At the DFT-PBEsol level, the point defect Se_{Nb} (q = 0) in a sheet of NbSSe (supercell size: 36 atoms) shows a thickness d from the bottommost to the topmost atom of 3.389 Å, a mean outward displacement of first-shell atoms from the defect site of 0.137 Å and a largest host-atom relaxation distance of 0.284 Å.